Task: estimate the r2SCAN result for C40 niobium digermanide (remark: without LO-TO splitting).
Answer: highest zone-center phonon 260 cm⁻¹

Task: estimate the r2SCAN+U result for orthorhombic MgCoSnO₄ (Imma) (remark: without LO-TO splitting).
Answer: highest zone-center phonon 647 cm⁻¹

Q: What does r2SCAN give for monoclinic CaY₂IrO₆ (P2₁/c) (remark: has imaginary modes; without LO-TO splitting)?
A: The highest zone-center phonon is 671 cm⁻¹.

Task: estimate the r2SCAN result for Ca2MgMoO6 (P21/c) (remark: without LO-TO splitting).
Answer: highest zone-center phonon 801 cm⁻¹

Q: What does r2SCAN+U give for PbCo2(HPO3)3 (Cm) (remark: without LO-TO splitting)?
A: The highest zone-center phonon is 2551 cm⁻¹.

Task: estimate the PBEsol+U result for NaEu(C2O4)(SO3)·3H2O (P-1) (remark: without LO-TO splitting).
Answer: highest zone-center phonon 3534 cm⁻¹

Task: estimate the r2SCAN result for monoclinic K₂MoO₄ (potassium molybdate(VI)) (C2/m) (remark: without LO-TO splitting).
Answer: highest zone-center phonon 910 cm⁻¹

Q: What does r2SCAN+rVV10 give for monoclinic C₄H₁₄Al₂N₂O₁₀P₂ (P2₁/c) (remark: without LO-TO splitting)?
A: The highest zone-center phonon is 3800 cm⁻¹.